Computed values

Compound  Space group  Theory  Result
BiPtSe  P213  r²SCAN+rVV10  elastic shear modulus 37 GPa; modulus of elasticity 101 GPa
Sn$_{2}$Rh$_{2}$Ac  No. 129  r2SCAN  B$_{0}$ 113 GPa